Q: What does rev-vdW-DF2//PBE0-D3(BJ) give for the gas-phase reaction vtms → Si(CH2)(CH3)(CHCH2) + CH4 (vtms: vinyltrimethylsilane, SiC5H12) (remark: the same calculation in ωB97M-V missed its lab check on main-group barriers)?
A: The activation enthalpy at 298 K (one step) is 337.3 kJ/mol.